Simulation summary

Task: estimate the r2SCAN result for Ce9YO20 [P-1].
Answer: minimum cerium–oxygen bond distance d_min 2.33 Å and minimum yttrium–oxygen bond distance d_min 2.37 Å

Q: What does r2SCAN give for Ca3Cu6Ga2 [No. 229]?
A: The ⟨V_Bader⟩(Ca) is 14.5 Å³, the ⟨V_Bader⟩(Cu) is 16.9 Å³ and the ⟨V_Bader⟩(Ga) is 22.0 Å³.

Q: What does r2SCAN+rVV10 give for Ba2LaAl2Sb4 [C2/m]?
A: The La quadrupolar coupling constant C_Q (absolute value) is 35.6 MHz, the highest zero-field quadrupole resonance frequency of the La nuclei is 7.57 MHz, the V_zz at the Al nucleus is -1.56 ×10²¹ V/m², the EFG asymmetry parameter η at the Al site is 0.19, the Al quadrupolar coupling constant C_Q (absolute value) is 5.52 MHz and the highest zero-field quadrupole resonance frequency of the Al nuclei is 1.65 MHz.

Task: estimate the r2SCAN result for V5Ga [No. 65].
Answer: ρλ product along the least favorable axis 31.2 ×10⁻¹⁶ Ω m²

Task: estimate the r2SCAN result for BiPd6O8 [No. 225].
Answer: O 2p PDOS per atom integrated over occupied states 4.9 and centroid of the occupied O 2p PDOS (E_F = 0) -5.20 eV

Q: What does r2SCAN+U shifted to the HSE06 gap give for Li2SrVCl6 [R3]?
A: The E_onset (direct absorption, α = 1/μm) is 4.55 eV, the theoretical absorption edge offset above E_g is 0.09 eV, the E_onset (direct absorption, α = 10/μm) is 6.90 eV, the direct-transition absorption coefficient α(589 nm) is 0.00 per μm and the ideal solar cell efficiency for a 0.5 μm thick absorber with direct absorption only is 0.0 %.

Task: estimate the r2SCAN result for ScHfCoRu [No. 216].
Answer: average Sc Bader charge 1.50 e, average Hf Bader charge 1.41 e, average Co Bader charge -1.02 e and average Ru Bader charge -1.89 e

Task: estimate the r2SCAN shifted to the HSE06 gap result for RbAuF2 [No. 194].
Answer: static refractive index n(0) 1.57, electronic part of the relative permittivity (ε_el) 2.46, n(589 nm) 1.59, birefringence Δn at long wavelengths 0.023, birefringence at 589 nm 0.034 and V_d 35

Task: estimate the r2SCAN+rVV10 result for Ti2AsTe2 [R-3m].
Answer: ε_2 at 0.5 eV excluding the intraband (Drude) term 15, ε_2 at 0.75 eV excluding the intraband (Drude) term 15, ε_2 at 1 eV excluding the intraband (Drude) term 10, ε_2 at 1.25 eV excluding the intraband (Drude) term 16, ε_2 at 1.5 eV excluding the intraband (Drude) term 16 and ε_2 at 2 eV excluding the intraband (Drude) term 14

Task: estimate the r2SCAN result for PrPt3B [No. 99].
Answer: Pr 5d partial density of states at the Fermi level per eV per Pr atom 0.18, Pt 5d partial density of states at the Fermi level per eV per Pt atom 0.051 and B 2p partial density of states at the Fermi level per eV per B atom 0.086

Task: estimate the r2SCAN result for YSc2As [No. 63].
Answer: largest spin magnetic moment in an atom-centered sphere 0.41 μB and energy by which the best altermagnetic configuration is favored over the best non-altermagnetic one -11 meV per magnetic atom

Q: What does r2SCAN give for Mg3TaIr4 [No. 123]?
A: The minimum magnesium–iridium bond distance d_min is 2.68 Å and the minimum tantalum–iridium bond distance d_min is 2.68 Å.

Task: estimate the HSE06 result for K6Co2O7 [No. 14].
Answer: theoretical band-gap energy 3.2 eV

Q: What does r2SCAN give for ordered Ge0.75Si0.25 [No. 115]?
A: The ⟨V_Bader⟩(Ge) is 22.8 Å³ and the ⟨V_Bader⟩(Si) is 19.7 Å³.

Q: What does r2SCAN give for tetragonal KN3 [I4/mcm]?
A: The effective hole mass parallel to the ab plane is 1.4 m0 and the c-axis hole effective mass is 13 m0.

Task: estimate the r2SCAN+rVV10 result for C8H30N4O12P4 [No. 2].
Answer: C 2p PDOS per atom integrated over occupied states 3.1, centre of gravity of the occupied C 2p states with respect to the top of the valence band -4.10 eV, H 1s PDOS per atom integrated over occupied states 0.6, centre of gravity of the occupied H 1s states with respect to the top of the valence band -5.58 eV, P 3p PDOS per atom integrated over occupied states 1.4 and centre of gravity of the occupied P 3p states with respect to the top of the valence band -5.15 eV